## amorphous InGaZnO4 with a low mass density of 4.75 g cm⁻³, O atom (bonded to 2 In and 1 Ga; 3.36 Å from the defect) at an O vacancy holding one H (charge -1; as H on metal; the missing O was bonded to 2 In and 1 Ga; nearest metals Ga at 1.7 Å, In at 2.6 Å, Ga at 3.2 Å, Zn at 3.3 Å and In at 3.5 Å)
r2SCAN results
remark: not checked against measurements; a learned potential made the glass; it may ionize in a larger cell; metals trap two of the electrons, and in HSE06 such forms are almost never as stable as charge +1; without the cell's charged background, about 0.2 eV higher per unit of positive charge; with the core hole its sign may differ
initial-state contribution to the O 1s binding energy shift from the average over O atoms in the defect-free film: -0.12 eV
defect-induced initial-state shift in the O 1s binding energy of the same atom: 0.06 eV

## OH-terminated amorphous SiO2 (4.1 OH nm⁻²), reaction O-H* + Ru(EtCp)2 → O-Ru(EtCp)* + EtCpH (Ru(EtCp)2 = bis(ethylcyclopentadienyl)ruthenium) at a full inhibitor layer of pivalic acid (bound by tBuCOOH + OH* → C5H9O2* + H2O; 2.8 per nm²), less one molecule per cell,, 1.45 nm² cell
optB88-vdW//r2SCAN+rVV10 results
remark: not checked against measurements; an unconfirmed saddle; one patch of a glass that a learned potential made; the slab has a lower form
transition-state energy relative to the separated reactants: 0.69 eV
barrier height measured from the adsorbed state: 1.98 eV